Calculated properties

formula & symmetry & case & functional & remark & result & measured \\
\hline
β-NaFeO2-type ZnGeN$_{2}$ (100) & - & thickness t = 13.6 Å & PBEsol & - & E$_{vac}$ − E$_{VBM}$ 5.55 eV & - \\
Cd$_{2}$SrSb$_{2}$ (11$\bar{2}$0) & #164 & thickness t = 7.2 Å & PBEsol & - & CBM depth below vacuum 3.45 eV & - \\
GeSi2C3 & P3m1 & neutral C vacancy (next to 1 Ge and 3 Si), 24-atom cell, from the pure elements & PET-OMat-S (machine-learned potential) & - & defect formation enthalpy ΔH$_{f}$ 3.26 eV & - \\
InScGeSiO$_{7}$ & #1 & - & PBEsol & - & electron effective mass m* 0.43 m₀ & - \\
MgCdGe2O6 & R3 & - & PBEsol & - & formation energy -1.87 eV/atom & - \\
HfZr2N3 & P-3m1 & - & BLYP & - & D(E) averaged from about 0.4 eV below to about 0.4 eV above E$_{F}$ 0.330 states/eV per atom & - \\
Si (110) & - & film thickness: 5.8 Å, termination: H & rSCAN & - & computed lowest direct bandgap 1.719 eV & bulk Si (Fd-3m): smallest direct gap = 3.4 eV (298 K, at Γ) \\
CaPd2As2 & I4/mmm & - & LDA & doubtful: it includes the strain energy of another functional's geometry & formation energy -0.77 eV/atom & - \\
KNa4Cl5 & Immm & neutral Cl vacancy (site 3 of 3), 30-atom cell & PBE0 & - & computed maximum bandgap in the neighbourhood of the Fermi energy 5.127 eV; computed gap between the highest occupied and lowest unoccupied levels 0.000 eV & - \\
monoclinic Cr$_{3}$Se$_{4}$ & #12 & - & PBE & - & D(E) averaged from about 0.2 eV below to about 0.2 eV above E$_{F}$ 0.321 states/eV per atom; spin polarization near E$_{F}$ 84.63 %; largest on-site spin moment 3.208 μB & ordered moment = 4 μB (for Cr, 4.2 K, Cr I site) \\
rock-salt YBi & Fm-3m & - & PBEsol & - & D(E) averaged from about 0.2 eV below to about 0.2 eV above E$_{F}$ 0.153 states/eV per atom; average Fermi velocity 7.469 10⁵ m/s & - \\
NiFe & P-6m2 & (11-20) surface, 7.4 Å film & LDA & - & magnetization M 1.65 Bohr magnetons per atom & - \\
L11 CuNi (10$\bar{1}$0) & - & thickness t = 4.3 Å & AM05 & - & magnetization M 0.22 Bohr magnetons per atom & - \\
MoTaS$_{4}$ & #6 & atomically thin sheet, thickness of 2 layers & SCAN & doubtful: the average over energy may be far from the value at the Fermi level itself, and can even change the other way & D(E) averaged from about 0.2 eV below to about 0.2 eV above E$_{F}$ 0.393 states/eV per atom & - \\
ZnMg$_{2}$Si$_{3}$N$_{6}$ & #8 & - & PET-OMat-S+D3(BJ) (machine-learned potential) & - & mean atomic volume 10.7 Å³ per atom & - \\
MoAs$_{2}$ & #12 & - & PBEsol & - & closest atom–atom distance 2.440 angstrom & - \\
Ag$_{4}$BaSb$_{2}$ & #166 & neutral missing silver atom (10-fold site), calculated in a cell of 28 atoms & PBEsol & - & D(E) averaged from about 0.4 eV below to about 0.4 eV above E$_{F}$ 0.211 states/eV per atom & - \\
Sn$_{3}$Ge (11$\bar{2}$0) & #156 & film thickness: 6.8 Å, termination: H & PET-OMat-S (machine-learned potential) & - & E$_{surf}$ with the bulk solid and H$_{2}$ molecules as reference states 0.347 J/m2 & - \\
AlGaAs$_{2}$ (11$\bar{2}$0) & #156 & thickness t = 4.0 Å & HSE06@PBE & - & E$_{vac}$ − E$_{VBM}$ 6.05 eV & - \\
CdAuLi$_{2}$ & #225 & substitutional indium impurity at the cadmium site, sublattice concentration 1/8 & PET-MAD-S 1.6 (machine-learned potential) & - & substitution energy E$_{sub}$ -0.13 eV & - \\
monoclinic GaInO$_{3}$ (100) & #12 & thickness t = 19.0 Å & PBEsol & - & surface energy γ 0.50 J/m2 & - \\
Bi$_{2}$O$_{2}$Se (101) & #139 & thickness t = 3.7 Å & MACE-MPA-0+D3(BJ) (machine-learned potential) & - & surface energy γ 0.62 J/m2 & - \\
Hf5CN4 & I4/m & - & MACE-MPA-0 (machine-learned potential) & - & compression modulus 292 GPa & - \\
BeHgZn2Te4 & Pmm2 & - & PBEsol & - & length of lattice vector a 4.262 angstrom; b lattice parameter 4.269 angstrom; unit cell dimension c 12.28 angstrom & - \\